- HfNb2TiO8 [Pm], F_{O} defect (site 4 of 8), 1 in 16: SOGGA11 (remark: doubtful: it includes the strain energy of another functional's geometry) substitutional energy 0.9 eV
- Heusler MnCo2Si [Fm-3m], Rh substituting for Mn, 1 in 8: PBEsol substitutional energy 1.2 eV
- Cd3Zn4Se7 [R3], Hg_{Cd} defect, 1 in 6: AM05 (remark: doubtful: it includes the strain energy of another functional's geometry) substitutional energy 0.7 eV
- Sc4Ir2In [R-3m], Pt_{Ir} defect, 1 in 8: HSE06 substitutional energy -0.5 eV
- In4Ga3As3Sb4 [P1], Cd_{In} defect (site 1 of 4), 1 in 8: PET-OMAD-S (machine-learned potential) substitutional energy 0.4 eV
- scheelite-type BaWO4 [I41/a], Bi_{W} defect, 1 in 4: r²SCAN+rVV10 substitutional energy 9.3 eV
- Ca3Al2P4 [C2/c], Ge_{P} defect (6-fold site), 1 in 16: PBEsol substitutional energy 2.3 eV
- famatinite-type Cu3AsSe4, Ru_{Cu} defect (site 2 of 2), 1 in 12: N12 substitutional energy 0.9 eV